Calculated properties

| compound | symmetry | case | functional | remark | result | measured |
|---|---|---|---|---|---|---|
| Fe$_{2}$Ni$_{3}$ | R$\bar{3}$m | (0001) biaxial strain, ε = +0.75% | GGA-PBEsol | - | volume 11 Å³/atom | - |
| FePtPd3Ni3 | P-4m2 | +0.75% shear strain between [001] and [100] | SevenNet-0 (machine-learned potential) | - | energy relative to the unstrained cell 0.162 meV/atom; shear stress 0.513 GPa | - |
| LuScSi$_{2}$O$_{7}$ | C2 | - | GGA-PBE | - | lowest optical phonon at the zone centre (negative if imaginary) 113.4 cm⁻¹ | - |
| In$_{4}$PAs$_{3}$ | Cmm2 | (100) biaxial strain, ε = +2.4% | GFN1-xTB (tight binding) | - | lowest optical phonon at the zone centre (negative if imaginary) 30.03 cm⁻¹ | - |
| diamond-cubic Ge | Fd$\bar{3}$m | P = 3 GPa | GGA-PBE | - | bulk modulus 72 GPa | Ge (diamond, Fd-3m) at ambient pressure: bulk modulus 75 GPa (single crystal, adiabatic) |
| Pb$_{2}$HfTiO$_{6}$ | R3m | - | rev-vdW-DF2 | - | mean electron mass 1.21 m_e | - |
| Mo$_{3}$SnS$_{4}$Se$_{4}$ | Pmm2 | (010) biaxial strain, ε = -1.5% | PBE+D3(BJ) | - | density of states within about 0.4 eV of the Fermi level 0.242 states/eV per atom; mean in-plane stress, positive in tension -2.544 GPa | - |
| Cs2AgGaCl6 | P-3m1 | +1.6% uniaxial strain along [0001] | PBE+D3(BJ) | - | theoretical smallest direct gap 2.414 eV | - |
| Co3Cu | P-6m2 | - | PET-OMat-S (machine-learned potential) | - | volume 11 Å³/atom | - |
| Ti$_{4}$Ge$_{3}$C | P$\bar{4}$3m | - | LAK | - | density of states within about 0.2 eV of the Fermi level 0.751 states/eV per atom | - |
| Li$_{2}$PbSi | P6$_{3}$/mmc | - | GGA-PBE | doubtful: it includes the strain energy of another functional's geometry | energy of formation 0.1 eV/atom | - |
| Sc$_{2}$AlBN$_{4}$ | Cm | constrained to the Ga$_{2}$AlBN$_{4}$ lattice | GGA-PBE | doubtful | hole mass (harmonic mean over directions) 2.090 m_e | - |